Task: estimate the PBEsol on HSE06 geometries result for interstitial O (charge -2; 3.4 Å into the amorphous Al2O3 from the interface; nearest its centre are O at 0.0 Å, Al at 1.8 Å and Al at 1.8 Å) in a stack of amorphous Al2O3 with an orthorhombic Hf0.5Zr0.5O2(100) overlayer (remark: atoms' shifts narrowly missed their lab check; one small model of the interface; the alloy is an ordered stand-in; includes a wider rearrangement of the stack; a lower structure may be missing).
Answer: defect-induced initial-state Al 2p binding-energy shift averaged over 2 atoms 1.8 Å from the defect center -0.55 eV, initial-state shift in the 2p binding energy of one aluminum atom caused by the defect centered 1.9 Å away -0.64 eV, initial-state shift in the 1s binding energy of one oxygen atom caused by the defect centered 2.3 Å away -1.54 eV, defect-induced initial-state O 1s binding-energy shift averaged over 2 atoms 2.5 Å from the defect center -0.64 eV, defect-induced chemical shift of the oxygen 1s binding energy (initial state, one atom, lower-valued of 2 environments at 2.7 Å from the defect centre) -0.57 eV and initial-state O 1s core-level shift (CLS) in binding energy due to the defect for a single atom at 2.7 Å from its centre (higher in value of 2 inequivalent sites there) -0.19 eV

Q: What does PBEsol on HSE06 geometries give for an O vacancy (charge +2; 3.1 Å into the amorphous Al2O3 from the interface; nearest its centre are O at 1.2 Å, Al at 1.7 Å and Al at 1.9 Å) in a stack of amorphous HfO2 on amorphous Al2O3 (remark: atoms' shifts narrowly missed their lab check; one small model of the interface; atoms move off their sites; the defect has rebonded away from its first site)?
A: The initial-state shift in the 2p binding energy of one aluminum atom caused by the defect centered 3.0 Å away is 0.81 eV, the initial-state shift in the 2p binding energy of one aluminum atom caused by the defect centered 3.3 Å away is 0.33 eV, the initial-state shift in the 1s binding energy of one oxygen atom caused by the defect centered 3.5 Å away is 1.28 eV and the initial-state shift in the 1s binding energy of one oxygen atom caused by the defect centered 3.6 Å away is 0.28 eV.

Q: What does PBEsol on HSE06 geometries give for an O vacancy (charge 0; 5.2 Å into the amorphous Al2O3 from the interface; nearest its centre are Al at 1.9 Å, Al at 2.1 Å and Al at 2.1 Å) in a stack of amorphous SiO2 with an amorphous Al2O3 overlayer (remark: atoms' shifts narrowly missed their lab check; one small model of the interface)?
A: The initial-state shift in the 2p binding energy of one aluminum atom caused by the defect centered 1.9 Å away is -0.08 eV, the defect-induced chemical shift of the aluminum 2p binding energy (initial state, one atom, lower-valued of 2 environments at 2.1 Å from the defect centre) is -0.18 eV, the initial-state Al 2p core-level shift (CLS) in binding energy due to the defect for a single atom at 2.1 Å from its centre (higher in value of 2 inequivalent sites there) is 0.02 eV, the initial-state shift in the 2p binding energy of one aluminum atom caused by the defect centered 2.3 Å away is 0.04 eV, the initial-state shift in the 1s binding energy of one oxygen atom caused by the defect centered 2.5 Å away is 0.05 eV and the defect-induced chemical shift of the oxygen 1s binding energy (initial state, one atom, lower-valued of 2 environments at 2.6 Å from the defect centre) is 0.00 eV.

Q: What does PBEsol on r2SCAN geometries give for interstitial F (2.0 Å into the amorphous Al2O3 from the electrode's outer plane; nearest its centre are F at 0.0 Å, Al at 1.7 Å and Ta at 2.2 Å) in a stack of TaN(001)–amorphous Al2O3–TaN(001) junction with O added at an areal density of 4.8 nm⁻² (remark: atoms' shifts narrowly missed their lab check; one small model of the interface; the stack has a lower, rebuilt form)?
A: The initial-state shift in the 2p binding energy of one aluminum atom caused by the defect centered 3.4 Å away is -0.07 eV, the initial-state shift in the 4f binding energy of one tantalum atom caused by the defect centered 3.4 Å away is 0.11 eV and the initial-state shift in the 1s binding energy of one nitrogen atom caused by the defect centered 3.5 Å away is -0.17 eV.